{"formula": "Hf5Rh4Cu", "sg": "P4/mmm", "xc": "r2SCAN meta-GGA", "electrons per atom (filled shells, Hf 5d)": 2.9, "band centre from the Fermi level (filled shells, Hf 5d) [eV]": -3.05, "electrons per atom (filled shells, Rh 4d)": 8.3, "band centre from the Fermi level (filled shells, Rh 4d) [eV]": -3.43, "electrons per atom (filled shells, Cu 3d)": 9.6, "band centre from the Fermi level (filled shells, Cu 3d) [eV]": -3.48}
{"formula": "C4H5N2O3P", "sg": "P21/c", "xc": "HSE06 hybrid DFT", "calculated band gap [eV]": 4.21}
{"formula": "LiPd2In", "sg": "I4/mmm", "xc": "r2SCAN meta-GGA", "permittivity at 633 nm (ε1)": -9.3, "permittivity at 633 nm (ε2)": 11}
{"formula": "SrGa2S4", "sg": "Cccm", "xc": "r2SCAN + spin-orbit coupling", "valence spin splitting [meV]": 0.00, "valence spin splitting coefficient α [eV Å]": 0.00, "conduction spin splitting [meV]": 0.00, "conduction spin splitting coefficient α [eV Å]": 0.00}
{"formula": "ZrPt4", "sg": "Imma", "xc": "r2SCAN meta-GGA", "states at the Fermi level per eV per atom of its element (Zr 4d)": 0.30, "states at the Fermi level per eV per atom of its element (Pt 5d)": 0.54}
{"formula": "Cs2HgSBr6", "sg": "I4/mmm", "xc": "r2SCAN+rVV10", "electron mass (in the ab plane) [m_e]": 1.1, "electron mass (along c) [m_e]": 0.23}
{"formula": "BaPt4Al6", "sg": "P-6m2", "xc": "r2SCAN meta-GGA", "bulk modulus [GPa]": 134}
{"formula": "C13H16BNO2", "sg": "C2/c", "xc": "HSE06 hybrid DFT", "calculated band gap [eV]": 4.69}
{"formula": "C6H5BrN2O", "sg": "P21/c", "xc": "r2SCAN+rVV10", "elastic constant (C46) [GPa]": -0.6}
{"formula": "Hf2Mn3Ge", "sg": "P63/mmc", "xc": "r2SCAN meta-GGA", "field gradient Vzz (Hf) [×10²¹ V/m²]": -13.0, "field gradient's asymmetry (Hf)": 0.16, "quadrupole coupling size (Hf) [MHz]": 1062, "highest NQR line (Hf) [MHz]": 227, "field gradient Vzz (Mn) [×10²¹ V/m²]": -3.29, "field gradient's asymmetry (Mn)": 0.47}
{"formula": "SrMnAl3", "sg": "Pm-3m", "xc": "r2SCAN meta-GGA", "states at the Fermi level [per eV per atom]": 0.086}
{"formula": "InRhTeO6", "sg": "P-31c", "xc": "r2SCAN meta-GGA", "field gradient Vzz (In) [×10²¹ V/m²]": -1.24, "field gradient's asymmetry (In)": 0.00, "quadrupole coupling size (In) [MHz]": 23.2, "highest NQR line (In) [MHz]": 3.87, "field gradient Vzz (Rh) [×10²¹ V/m²]": -2.75, "field gradient's asymmetry (Rh)": 0.00}
{"formula": "LaAuN", "sg": "I4/mmm", "xc": "r2SCAN + spin-orbit coupling", "valence spin splitting [meV]": 0.00, "valence spin splitting coefficient α [eV Å]": 0.00, "conduction spin splitting [meV]": 0.00, "conduction spin splitting coefficient α [eV Å]": 0.00}
{"formula": "C13H22O2", "sg": "P21", "xc": "r2SCAN+rVV10 shifted to the HSE06 gap", "refractive index at long wavelengths": 1.62, "electronic permittivity": 2.62, "refractive index at 589 nm": 1.63, "birefringence at long wavelengths": 0.058, "birefringence at 589 nm": 0.064, "Abbe number": 58}
{"formula": "Ba3Mg2Ag7", "sg": "R-3m", "xc": "r2SCAN meta-GGA", "reflectance (450 nm) [%]": 66, "reflectance (550 nm) [%]": 72, "reflectance (633 nm) [%]": 72, "reflectance (650 nm) [%]": 72}
{"formula": "Na2Cr2PaS6", "sg": "C2/m", "xc": "r2SCAN meta-GGA", "formation energy [eV/atom]": -1.42}